Calculated properties

With RPBE-D3//r²SCAN+rVV10, we obtain for HNMe2 adsorbed on amorphous SiO2 with 4.1 F per nm² (coverage 0.69 per nm², intact) (remark: not checked against measurements; one small patch, and a learned potential made the glass; the surface is metastable, as it has a lower form) an adsorption energy, defined as E(adsorbate/surface) − E(surface) − E(free adsorbate) of -0.60 eV.
With RPBE-D3//r²SCAN+rVV10, we obtain for SiH2I2 adsorbed on Si(100)-(2×1), with one F on each dimer atom (coverage 0.85 per nm², intact) (remark: not checked against measurements; at best metastable, as a reacted form is lower in r2SCAN+rVV10) an adsorption energy, defined as E(adsorbate/surface) − E(surface) − E(free adsorbate) of -0.27 eV.